With DFT-LDA, we obtain for In4Ga3AlN8 (P-4) (+2% biaxial strain in the (001) plane) a calculated direct band gap of 0.618 eV.
With HSE, we obtain for 2H-SiC (P63mc) a calculated direct band gap of 5.119 eV. When SiC (3C, F-43m) is measured, the smallest direct gap is 6.0 eV (298 K).
Calculations on pyrargyrite silver thioantimonite with HSE06@PBE yield a calculated direct band gap of 1.849 eV.
Calculations on cubic perovskite barium titanate with GW (G0W0@PBEsol) yield a calculated direct band gap of 3.255 eV. In the lab, it shows a band gap of 3.41 eV (thermal gap from high-temperature equilibrium conductivity (above 600 C), conductivity minimum vs PO2).